Calculated properties

With LAK on r2SCAN geometries, we obtain for an O atom (bonded to 1 Ga and 2 Zn; 3.59 Å from the defect) at an O vacancy holding one H (charge -1; as H on metal; the missing O was bonded to 2 In and 1 Zn; nearest metals In at 2.0 Å, In at 2.1 Å, Zn at 2.7 Å, Zn at 3.5 Å and In at 3.6 Å) in low-density amorphous InGaZnO4 (5.53 g/cm³) (remark: such values missed their lab check; a learned potential made the glass; it may ionize in a larger cell; metals trap two of the electrons, and in HSE06 such forms are almost never as stable as charge +1) a ¹⁷O quadrupole coupling C_Q (eQV_zz/h) of 4.89 MHz. With HSE06 on r2SCAN geometries, we obtain for an O atom (bonded to 3 In and 1 Ga; 2.87 Å from the defect) at interstitial H (charge -1; as H on metal; nearest metals In at 1.8 Å, In at 2.2 Å, Ga at 2.3 Å, In at 2.6 Å and Ga at 3.5 Å) in a-InGaO (In:Ga = 2:1) (remark: such values missed their lab check; a learned potential made the glass; usually not the lowest form at this charge) a ¹⁷O quadrupole coupling C_Q (eQV_zz/h) of 3.42 MHz. With r2SCAN with semicore states, we obtain for an O atom (bonded to 2 In and 1 Ga at 1.83 to 2.17 Å) in amorphous indium gallium zinc oxide with an atomic ratio of In:Ga:Zn = 2:1:1 (defect-free, quenched sample 7) (remark: such values missed their lab check; a learned potential made the glass) a ¹⁷O quadrupole coupling C_Q (eQV_zz/h) of 5.95 MHz.